We ran PBEsol on Fe2Co4AlSi in R-3m and found that its resistivity at 300 K (a) is 5.9 μΩ cm and its resistivity at 300 K (c) is 6.5 μΩ cm.
When AgCu2PSe4 in No. 121 is calculated with r2SCAN, the rms displacement at 298 K (Ag, c) is 0.169 Å, the rms displacement at 298 K (Ag, perpendicular to c) is 0.184 Å, the rms displacement at 298 K (Cu, c) is 0.150 Å, the rms displacement at 298 K (Cu, perpendicular to c) is 0.149 Å, the rms displacement at 298 K (P, c) is 0.096 Å and the rms displacement at 298 K (P, perpendicular to c) is 0.094 Å.
We ran r2SCAN on Lu5Y11O24 in P1 (remark: signs depend on the cell's orientation) and found that its second-harmonic coefficient (d11) is -0.14 pm/V, its second-harmonic coefficient (d13) is 0.08 pm/V, its second-harmonic coefficient (d12) is 0.08 pm/V, its second-harmonic coefficient (d33) is -0.01 pm/V, its second-harmonic coefficient (d23) is 0.01 pm/V and its second-harmonic coefficient (d32) is 0.01 pm/V.
When Al3Te3I in No. 62 is calculated with r2SCAN+rVV10, the mean on site force constant (Al) is 134 N/m, the mean on site force constant (Te) is 111 N/m and the mean on site force constant (I) is 65 N/m.
We ran r2SCAN+U on Th2S3-type dititanium trioxide in No. 62 and found that its calculated band gap is 0.88 eV. When Ti2O3 (corundum) is measured, the band gap is 0.1 eV (approximate, low-temperature semiconducting phase).
We ran r2SCAN on ZrS in P4/nmm and found that its thermal expansion at 300 K (a) is 17.5 ppm/K, its thermal expansion at 300 K (b) is 17.5 ppm/K and its thermal expansion at 300 K (c) is 1.6 ppm/K.
When TaFeP in No. 62 is calculated with r2SCAN, the highest phonon energy is 56 meV.
When Tl2PbBe2F8 in No. 166 is calculated with r2SCAN+rVV10 (remark: has imaginary modes; without LO-TO splitting), the top optical phonon is 831 cm-1.
We ran r2SCAN on TiSn4O10 in P-1 and found that its hole Frohlich coupling is 2.87, its hole polaron binding is 225 meV, its hole polaron mass is 3.0 m_e and its mean longitudinal polar phonon is 75 meV.
We ran r2SCAN+rVV10 on ordered Mg0.5Hg0.5Se in No. 31 and found that its energy above hull is 35 meV/atom, its cohesive energy is 2.82 eV/atom, its density is 5.79 g/cm³ and its formation energy with spin-orbit coupling is -0.834 eV/atom.
When NiRhF6 in No. 148 (at 600 K) is calculated with r2SCAN+U, the lattice thermal conductivity (a) is 4.3 W/(m K), the lattice thermal conductivity (b) is 4.3 W/(m K) and the lattice thermal conductivity (c) is 6.0 W/(m K).
When Zr3AlC2 MAX phase is calculated with r2SCAN, the rms displacement at 298 K (Zr, c) is 0.056 Å, the rms displacement at 298 K (Zr, perpendicular to c) is 0.052 Å, the rms displacement at 298 K (Al, c) is 0.065 Å, the rms displacement at 298 K (Al, perpendicular to c) is 0.166 Å, the rms displacement at 298 K (C, c) is 0.067 Å and the rms displacement at 298 K (C, perpendicular to c) is 0.061 Å.
We ran r2SCAN+rVV10 on BaSr2Te3 in No. 164 (at 600 K) and found that its frequency below which heat is carried (50%) is 53 cm-1 and its frequency below which heat is carried (90%) is 88 cm-1.
We ran r2SCAN on OII-hafnium(IV) oxide (at 600 K) and found that its cubic forces at classical thermal displacements percent of harmonic is 14, its four phonon percent of heat carrying phonons scattering is 16 and its tunnelling percent of conductivity is 19.
When YCuO3 in No. 62 is calculated with r2SCAN, the mean on site force constant (Y) is 201 N/m, the mean on site force constant (Cu) is 381 N/m and the mean on site force constant (O) is 191 N/m.
We ran r2SCAN and r2SCAN+rVV10 on BiN2F3 in No. 11 and found that its electronic permittivity is 2.39, its ionic permittivity is 6.78, its refractive index is 1.55, its birefringence is 0.167, its reflectance below the gap is 0.046 and its electronic polarisability is 7.92 Å³ per formula unit.